Computed values

Compound & Symmetry & Theory & Result \\
\hline
Ba2Pd4As2BiSb & Cmcm & PET-OMat-S (machine-learned potential) & energy of formation -0.72 eV per atom \\
Hf-Pd-Ag compound HfPd6Ag & P4/mmm & r2SCAN+SOC & density of states within about 0.4 eV of the Fermi level 0.738 states/eV per atom \\